Computed values

According to PBE, LaYPt4Ga4 (space group P4mm, No. 99) (external pressure of 4 GPa) (remark: doubtful) has an electronic density of states at the Fermi level N(EF) of 0.590 states/eV per atom.
At the PET-OMAD-S (machine-learned potential) level, Li4AsI (space group I4/mmm, No. 139) (remark: without LO-TO splitting) shows a highest Γ-point phonon frequency of 339 cm^-1.